| compound | symmetry | system | functional | remark | result |
|---|---|---|---|---|---|
| orthorhombic V-Au compound V5Au | Cmmm | - | HISS | - | lowest optical phonon at the zone centre (negative if imaginary) 133.3 cm⁻¹ |
| tetragonal Zn5SSe4 | I-4 | - | PET-OMat-S (machine-learned potential) | - | lowest optical phonon at the zone centre (negative if imaginary) 75.42 cm⁻¹; mean lattice thermal conductivity at 300 K 12.57 W/(m K); lattice thermal conductivity across the c axis at 300 K 12.74 W/(m K); lattice thermal conductivity along the c axis at 300 K 12.22 W/(m K); mean lattice thermal conductivity at 300 K with a single isotope of each element 13.01 W/(m K) |
| tetragonal Ag2CoSnS4 (silver cobalt tin sulfide) | I-42m | - | DFT-r2SCAN | not the ground state | lowest optical phonon at the zone centre (negative if imaginary) 48.80 cm⁻¹ |
| rhombohedral Sn2AsTe | R-3m | - | optB86b-vdW | - | lowest optical phonon at the zone centre (negative if imaginary) 51.68 cm⁻¹ |
| LuAgO2 | P63/mmc | - | DFT-PBEsol | - | lowest optical phonon at the zone centre (negative if imaginary) 22.56 cm⁻¹; mean electronic relative permittivity 5.418; long-wavelength refractive index (mean over directions) 2.328; birefringence (extraordinary less ordinary index) -0.086 |
| trigonal Ga6Se5S | P3m1 | - | r2SCAN+D3(BJ) | - | lowest optical phonon at the zone centre (negative if imaginary) 15.66 cm⁻¹ |
| monoclinic Cd6S3SeTe2 | C2/m | - | PET-OMat-S (machine-learned potential) | - | lowest optical phonon at the zone centre (negative if imaginary) -48.19 cm⁻¹ |
| rhombohedral CdCN2 | R-3m | (0001) in-plane biaxial strain of +1% | DFT-r2SCAN | - | lowest optical phonon at the zone centre (negative if imaginary) 188.9 cm⁻¹; mean electronic relative permittivity 4.130; long-wavelength refractive index (mean over directions) 2.032; birefringence (extraordinary less ordinary index) 0.640 |
| cubic Zr-Cu-Ga compound ZrCu2Ga | Fm-3m | [111] axis strained uniaxially by -1.5% | DFT-HSE06 | - | lowest optical phonon at the zone centre (negative if imaginary) 141.9 cm⁻¹ |
| MgCu2SnTeSe3 | Cm | - | DFT-PBEsol | - | lowest optical phonon at the zone centre (negative if imaginary) 48.11 cm⁻¹ |
| tetragonal Hf-Ti-In-Al compound HfTiInAl | P4mm | - | DFT-PBEsol | - | lowest optical phonon at the zone centre (negative if imaginary) 92.86 cm⁻¹; resistivity from phonons at 300 K (in the basal plane) 16.19 μΩ cm; resistivity from phonons at 300 K (along c) 73.59 μΩ cm; electron-phonon coupling constant λ 0.349; electrons' mean free path at 300 K 5.623 nm |
| rhombohedral YbOCl | R-3m | - | rVV10 | doubtful: two programs disagree under rVV10 | lowest optical phonon at the zone centre (negative if imaginary) 70.82 cm⁻¹ |